r2SCAN+rVV10 run on Cu2MgSnTe4 (Pmn21), 119Sn Mössbauer spectrum finished: isomer shift against CaSnO3 or SnO2 (Sn) = 2.02 mm/s, quadrupole splitting (Sn) = -0.08 mm/s, field gradient Vzz (Sn) = 0.91 ×10²¹ V/m², field gradient's asymmetry (Sn) = 0.38
DFT (r2SCAN) run on Mg3 Pt12 Sn1 (P4/mmm), Mössbauer hyperfine parameters of 119Sn finished: isomer shift against CaSnO3 or SnO2 (Sn) = 1.50 mm/s, quadrupole splitting (Sn) = -0.17 mm/s, field gradient Vzz (Sn) = 2.10 ×10²¹ V/m², field gradient's asymmetry (Sn) = 0.00
r2SCAN+rVV10 run on K8 P4 Sn1 (Fd3̄m), Mössbauer hyperfine parameters of 119Sn finished: isomer shift against CaSnO3 or SnO2 (Sn) = 1.67 mm/s, quadrupole splitting (Sn) = 0.00 mm/s
DFT (r2SCAN) run on Sc5 Sn1 (Cmmm), Mössbauer hyperfine parameters of 119Sn finished: isomer shift against CaSnO3 or SnO2 (Sn) = 1.60 mm/s, quadrupole splitting (Sn) = -0.26 mm/s, field gradient Vzz (Sn) = 2.79 ×10²¹ V/m², field gradient's asymmetry (Sn) = 0.83